First-principles data

rhombohedral TaHfCSi (space group R3m) by MACE-MPA-0 (machine-learned potential) => single-crystal elastic constant C44 50.57 GPa, Poisson's ratio ν<sub>H</sub> in the Hill approximation 0.331, longitudinal wave velocity of the polycrystalline aggregate 4.539 km/s, transverse sound velocity v<sub>t</sub> of the polycrystalline aggregate 2.282 km/s, elastic Debye temperature θ<sub>D</sub> 310.9 K
orthorhombic In<sub>2</sub>Co<sub>3</sub>Mn<sub>3</sub>N<sub>2</sub> (space group Pmmm) by MACE-MPA-0 (machine-learned potential) (remark: without LO-TO splitting) => highest Γ-point phonon frequency 439 cm-1
hexagonal tantalum nitride (space group P6<sub>3</sub>/mmc) by r²SCAN+rVV10 => N(E<sub>F</sub>) 0.262 states/eV per atom, mean magnitude of the group velocity on the Fermi surface 4.697 10⁵ m/s, total energy with respect to the P-62m structure 288.4 meV per atom
orthorhombic ZrSi<sub>3</sub>O<sub>8</sub> (space group Fmm2) by SevenNet-0 (machine-learned potential) => formation energy per atom -2.90 eV per atom